Simulation summary

GeS in P63mc, at 300 K | r2SCAN+rVV10 | frequency below which heat is carried in 100 nm grains (50%): 73 cm-1 | frequency below which heat is carried in 100 nm grains (90%): 117 cm-1
gamma-barium pentafluoroaluminate | r2SCAN meta-GGA (remark: signs depend on the cell's orientation) | ions' part of the Pockels coefficient (r12): 1.72 pm/V | ions' part of the Pockels coefficient (r61): 1.29 pm/V | ions' part of the Pockels coefficient (r32): -0.76 pm/V | ions' part of the Pockels coefficient (r22): 0.02 pm/V | ions' part of the Pockels coefficient (r43): 0.25 pm/V | ions' part of the Pockels coefficient (r63): 0.09 pm/V
CsDyMo2O8 in P2/c, at 300 K | r2SCAN meta-GGA | median speed (heat carriers along the best direction): 1.4 km/s | median lifetime (heat carriers along the best direction): 1.3 ps
AlBiO3 in Pmc21, #26, free holes | HSE06 + SOC | Seebeck coefficient at 600 K (doping 1e+18 per cm³): 557 μV/K | Seebeck coefficient at 600 K (doping 1e+19 per cm³): 361 μV/K | Seebeck coefficient at 600 K (doping 1e+20 per cm³): 183 μV/K | Seebeck coefficient at 600 K (doping 1e+21 per cm³): 109 μV/K